TlCu3Se2 [C2/m], -1.5% biaxial strain in the (001) plane; DFT-HSE06; calculated band gap: 0.8 eV
RhSrO6Br [P312], using the SrRhO6I cell parameters; CAM-B3LYP; calculated band gap: 5.5 eV
Al2CuNiIr2 [P4mm]; mBEEF; mean density of states in a window of roughly ±0.4 eV centred on EF: 0.522 states/eV per atom
C2F4 (tetrafluoroethene) [P21/c], at 4 GPa; PET-MAD-S 1.6+D3(BJ) (machine-learned potential); cell volume per atom: 10 Å^3/atom
In2BaO4 [R-3m]; TASK; me*: 0.49 mₑ
SrMgS2O8 [R-3]; DFT-r2SCAN; Hill shear modulus: 42.82 GPa; modulus of elasticity (Hill average): 105.4 GPa; C11: 137.4 GPa; C12: 39.29 GPa; C13: 40.41 GPa
Ti2RuNiP2 [I-42d]; DFT-PBEsol; me*: 1.14 mₑ
PtNb2S4Se2 [C2/m], +2.4% biaxial strain in the (010) plane; GFN1-xTB (tight binding); mean density of states in a window of roughly ±0.2 eV centred on EF: 0.315 states/eV per atom